Computed values

Crystal, Space group, System, Method, Remark, Binding energy (positive if they attract) [eV]
Cu, Fm-3m, "Si-Cl pair (Si on Cu's site and Cl on Cu's site), 108-site supercell, 3.75 Å apart, on lattice sites 3.57 Å apart, sharing 4 host neighbours", RPBE on rescaled r²SCAN geometries, the same calculation in r2SCAN missed its lab check on indium's pairs in Cu and Ag, 0.074